{"formula": "InGaZnO₄ in the amorphous phase", "case": "O atom (of a hydroxyl; neighbours Ga at 1.98 Å (which has 5 O), In at 2.20 Å (6 O), Zn at 2.30 Å (5 O); H at 0.969 Å; 0.97 Å from the defect) at interstitial H (charge +1; as a hydroxyl; nearest metals Zn at 2.5 Å, Ga at 2.5 Å, In at 2.6 Å, Zn at 2.6 Å and In at 2.9 Å), broadened by 1 eV, energy scale aligned to the experimental peak of ZnO", "xc": "r2SCAN with a full core hole", "remark": "not checked against measurements; a learned potential made the glass; includes a lasting rearrangement of the glass", "maximum cross-section σ_max of the 1st of 2 O K-edge absorption peaks [Mb]": 1.19, "X-ray absorption cross-section σ at the 2nd of 2 O K-edge peaks [Mb]": 0.96}